a 5-layer stack of WS2 in AbA CaC AbA BcB CbC stacking, sites lettered from the bottom, anions in capitals
functional: DFT-LDA
remark: not checked against measurements
van der Waals gap between the facing atomic planes of layers 1 and 2 from the bottom: 2.939 Å
van der Waals gap between the facing atomic planes of layers 2 and 3 from the bottom: 2.942 Å
van der Waals gap between the facing atomic planes of layers 3 and 4 from the bottom: 2.940 Å
van der Waals gap between the facing atomic planes of layers 4 and 5 from the bottom: 2.948 Å

4-layer stack of BN in Ab Ba Ab Ba stacking, stacking listed bottom to top, anions in uppercase
functional: optB86b-vdW
remark: not checked against measurements
van der Waals gap between the facing atomic planes of layers 1 and 2 from the bottom: 3.270 Å
van der Waals gap between the facing atomic planes of layers 2 and 3 from the bottom: 3.260 Å
van der Waals gap between the facing atomic planes of layers 3 and 4 from the bottom: 3.270 Å

5-layer stack of WSe2 in AbA BcB CbC BaB AcA stacking, stacking listed bottom to top, anions in uppercase
functional: DFT-LDA
remark: not checked against measurements
van der Waals gap between the facing atomic planes of layers 1 and 2 from the bottom: 3.080 Å
van der Waals gap between the facing atomic planes of layers 2 and 3 from the bottom: 3.072 Å
van der Waals gap between the facing atomic planes of layers 3 and 4 from the bottom: 3.089 Å
van der Waals gap between the facing atomic planes of layers 4 and 5 from the bottom: 3.080 Å

vertical heterostructure of bottom MoS2 (AbA), middle WS2 (BcB) and top MoS2 (AbA) monolayers, stacking listed bottom to top, anions in uppercase, layers strained to a common in-plane lattice constant
functional: rev-vdW-DF2
remark: not checked against measurements
van der Waals gap between the facing atomic planes of layers 1 and 2 from the bottom: 3.038 Å
van der Waals gap between the facing atomic planes of layers 2 and 3 from the bottom: 3.038 Å

3-layer MoS2 with AbA CaC AbA stacking, stacking listed bottom to top, anions in uppercase
functional: optB86b-vdW
remark: not checked against measurements
van der Waals gap between the facing atomic planes of layers 1 and 2 from the bottom: 3.040 Å
van der Waals gap between the facing atomic planes of layers 2 and 3 from the bottom: 3.040 Å

a 4-layer stack of MoSe2 in AbA BcB AbA BcB stacking, sites lettered from the bottom, anions in capitals
functional: r2SCAN+rVV10
van der Waals gap between the facing atomic planes of layers 1 and 2 from the bottom: 3.251 Å
van der Waals gap between the facing atomic planes of layers 2 and 3 from the bottom: 3.245 Å
van der Waals gap between the facing atomic planes of layers 3 and 4 from the bottom: 3.254 Å